formula & symmetry & system & functional & result \\
\hline
D03-ordered Fe3Co & - & T = 600 K & r²SCAN & cubic forces at classical thermal displacements percent of harmonic 15; four phonon percent of heat carrying phonons scattering 27; tunnelling percent of conductivity 2 \\
NaMnAsO4 & No. 62 & - & r²SCAN+U and HSE06 & strongest infrared line 754 cm-1; strongest infrared line's intensity 542 km/mol; total infrared intensity 3170 km/mol; highest polar longitudinal frequency 894 cm-1 \\
BaPrMn2O5 & No. 123 & - & r²SCAN & net moment without 4f moments 0.00 μB per formula unit \\
BaTiF6 & R-3m & holes & HSE06 + SOC & Seebeck coefficient at 300 K (doping 1e+18 per cm³) 664 μV/K; Seebeck coefficient at 300 K (doping 1e+19 per cm³) 466 μV/K; Seebeck coefficient at 300 K (doping 1e+20 per cm³) 272 μV/K; Seebeck coefficient at 300 K (doping 1e+21 per cm³) 105 μV/K \\